First-principles data

At the DFT-r2SCAN level, a strontium–strontium defect pair (Sr_Hf–Sr_Hf) in monoclinic hafnium(IV) oxide shows a metastable trap level E_t − E_v (-3/-4) of 1.13 eV.